First-principles data

| Compound | Case | Functional | Remark | Energy relative to the same capacitor with a polar film [meV per formula unit] | Part of the energy relative to the polar capacitor that comes from the two interfaces and the field [J/m²] |
|---|---|---|---|---|---|
| shorted MIM capacitor with a monoclinic (P21/c) HfO2(001) dielectric and Pt(110) electrodes | 8 cation planes thick, clamped to the polar phase's lattice, twofold axis a along the polar phase's long axis, fcc Pt strained to fit the film, abrupt single-domain model | RPBE on r2SCAN+rVV10 geometries | not checked against measurements; the electrode is strained by up to 6.2%; an electrode reconstructed; an electrode reconstructed in the reference capacitor | -97 | -0.20 |